DFT (r2SCAN) gives In7IrTaO8 (space group No. 216) a centre of gravity of the occupied In 5s states with respect to the top of the valence band of -5.48 eV, a centre of gravity of the occupied In 5p states with respect to the top of the valence band of -4.62 eV and a centre of gravity of the occupied Ir 5d states with respect to the top of the valence band of -2.97 eV. DFT (r2SCAN) gives FeBON (space group No. 26) a centre of gravity of the occupied Fe 3d states with respect to the top of the valence band of -3.32 eV, a centre of gravity of the occupied B 2p states with respect to the top of the valence band of -7.36 eV and a centre of gravity of the occupied O 2p states with respect to the top of the valence band of -6.34 eV.